Calculated properties

When an ordered AlP0.5As0.5(11-20) slab (#160) (5.9 Å film) is calculated with r2SCAN meta-GGA (remark: doubtful: it includes the strain energy of another functional's geometry), the surface energy is 1.00 J/m2.

When Pb substituting for Al in LaAlO3 (I4/mcm) (1 in 8) is calculated with GGA-PBEsol, the net spin moment of the cell is 1 μB and the largest spin moment on one atom is 0.161 μB.

We ran r2SCAN meta-GGA on a (110) slab of Cr2In intermetallic (#139) (10.6 Å film) and found that its mean distance to the nearest neighbour is 2.386 Å, its distance between the film's outermost nuclei is 9.412 Å and its shortest distance between two atoms is 2.128 Å.

When the calcium magnesium hydride CaMgH4 (#11) is calculated with PBE+D4, the computed band gap is 2.35 eV.